First-principles data

Compound, Symmetry, System, Functional, Remark, Magnetic moment per atom [μ_B/atom], lab value
ScTi3, -, "film with its surfaces parallel to the (001) planes, about 9 Å thick ({0001} on the underlying hexagonal axes), with Sn for the outermost Sc", r²SCAN, -, 0.38, -
hexagonal UPtSn, No. 189, -, mBEEF, -, 0.97, -
SmSF, P4/nmm, -, rMS-RPBEl, -, 1.67, -
Fe5Co3PdNi, P4mm, -, r²SCAN, doubtful: it relaxed to a cell whose proportions differ from the given one's by over 8%, 2.21, -
orthorhombic TlFeBr4, No. 52, -, GGA-PBEsol, not the ground state, 0.83, -
rock-salt DyS, -, -, HSE, not the ground state, 2.11, -
rhombohedral V2Te3, No. 148, -, BEEF-vdW, not the ground state, 0.81, -
tetragonal FePd2Cu, No. 123, "(110)-oriented surface, 7.7 Å film", optPBE-vdW, -, 0.89, -
monoclinic EuGa, No. 12, "(001)-oriented surface, 10.5 Å film", GGA-PBEsol, -, 3.50, -
ZrMnZn3Cu, R3m, -, HSE, -, 0.34, -
monoclinic Co2Cu2Ni, No. 12, -, HSE, doubtful: it relaxed to a cell whose proportions differ from the given one's by over 8%, 0.99, -
orthorhombic RuCoCu4Au3, No. 44, -, HSE, -, 0.46, -
orthorhombic Fe2C, No. 57, "(010)-oriented surface, 9.7 Å film", r²SCAN, -, 1.36, -
tetragonal Fe2PtNi, No. 139, "(100)-oriented surface, 7.3 Å film", BEEF-vdW, -, 1.72, -
monoclinic Li3OsO4, No. 12, -, r²SCAN+D3(BJ), not the ground state, 0.29, -
MnFeGe, Pmmn, "(010) surface, 7.5 Å film", HSE12s, -, 2.40, -
Sb2CrS6, C2/m, -, rVV10, -, 0.25, -
tetragonal Mn3Fe3Ni4, No. 123, "(110)-oriented surface, 6.9 Å film", HSE, -, 2.41, -
tetragonal Sr2Mn3As2O2, No. 139, -, HSE, -, 1.40, -
VO2, I4/m, -, HSE03, -, 0.33, -
Cu3Au-type MnPt3, -, -, HSE12s, -, 1.32, "saturation moment per atom = 1.01 μB (Cu3Au type, 0 K, ordered state)"
monoclinic MnPd10, No. 12, "(001)-oriented surface, 11.8 Å film", r²SCAN+rVV10, -, 0.70, -
orthorhombic VGaO3, No. 63, "(010)-oriented surface, 12.1 Å film", HSE, not the ground state, 0.40, -
monoclinic Fe2Co5Ni2Pd3, No. 12, -, GGA-PBEsol, -, 1.37, -